Crystal  Case  Functional  Remark  Result
H-H bond scission in adsorbed H2 to give 2 H* on Ir(111) precovered by 9.7 O nm⁻²  1.03 nm² of surface per periodic cell  RPBE//rev-vdW-DF2  the barrier may be too high, as the path starts above the reactants' lowest state; a stray imaginary mode, so a lower structure may lie near; the layer rearranges into a higher form than its reference, and a lower one may exist; the search may have missed a lower arrangement of the layer; DFT didn't follow the whole path; the clean surface's value is doubtful  energy of the transition state less that on the clean surface, both relative to the gas 0.41 eV
amorphous In-Ga oxide (In:Ga = 3:1)  O atom (bonded to 1 In and 2 Ga; 3.94 Å from the defect) at interstitial H (charge +1; as a hydroxyl; nearest metals In at 2.7 Å, In at 2.8 Å, In at 2.8 Å, In at 3.0 Å and In at 3.0 Å)  LAK on r²SCAN geometries  such values missed their lab check; a learned potential made the glass; includes a lasting rearrangement of the glass  quadrupole coupling C_Q of ¹⁷O 5.64 MHz